First-principles data

Crystal	Symmetry	System	Method	Remark	Result
manganese antimonide Mn$_5$Sb	Cmmm	-	r²SCAN + SOC	-	orbital moments (spins along c, Sb) 0.003 μB; orbital moments (spins along a, Sb) 0.003 μB
HfTi$_2$MnCo$_8$ intermetallic	R3m	-	r²SCAN + SOC	-	orbital moments (spins along c, Mn) 0.012 μB; orbital moments (spins along a, Hf) -0.025 μB; orbital moments (spins along a, Mn) 0.014 μB
LaRuIrGa$_2$ intermetallic	I$\bar{4}$m2	193Ir Mössbauer resonance	DFT-r2SCAN	-	quadrupole splitting (Ir) 4.63 mm/s; field gradient Vzz (Ir) 30.0 ×10²¹ V/m²; field gradient's asymmetry (Ir) 0.00
rubidium copper manganese telluride RbCuMnTe$_2$	I$\bar{4}$m2	-	r²SCAN+rVV10	-	rms displacement along one axis at 0 K (Rb) 0.055 Å; rms displacement along one axis at 0 K (Cu) 0.059 Å; rms displacement along one axis at 0 K (Mn) 0.051 Å; rms displacement along one axis at 0 K (Te) 0.042 Å
Fe$_2$NiPt$_4$Cu intermetallic	P4mm	-	r²SCAN + SOC	-	orbital moments (spins along c, Cu) -0.001 μB; orbital moments (spins along [110], Ni) 0.043 μB; orbital moments (spins along [110], Cu) -0.011 μB
gallium selenide Ga$_7$Se$_{10}$	R32	n-type carriers	DFT-HSE06	-	highest power factor over relaxation time (300 K) 14 ×10¹⁰ W/(m K² s); highest power factor over relaxation time (600 K) 21 ×10¹⁰ W/(m K² s); highest power factor over relaxation time (900 K) 25 ×10¹⁰ W/(m K² s)
Hf$_5$TiFe$_4$ intermetallic	P4/mmm	-	DFT-r2SCAN	-	states at the Fermi level 0.39 per eV per atom
Sc$_4$FeAg$_3$ intermetallic	P4/mmm	-	DFT-r2SCAN	-	shear modulus 27.2 GPa; Young's modulus 73.6 GPa; universal anisotropy index 0.53
ullmannite-type IrSbSe	P2$_1$3	-	DFT-r2SCAN	signs depend on the cell's orientation	second-harmonic coefficient (d14) -2.23 pm/V
amorphous Bi53Pb33Ta14 oxide	-	-	DFT-r2SCAN	a learned potential made the glass	static dielectric constant 25.143
tetragonal NbAs(001)/tetragonal ZrO$_2$(001) Schottky contact	-	-	r²SCAN+rVV10 with HSE06 band edges	this method failed a lab check: a barrier's change between two metals on one substrate	electron barrier 1.37 eV
SrIr$_2$Zn$_5$ intermetallic	Immm	-	DFT-r2SCAN	-	field gradient Vzz (Ir) 6.15 ×10²¹ V/m²; field gradient's asymmetry (Ir) 0.51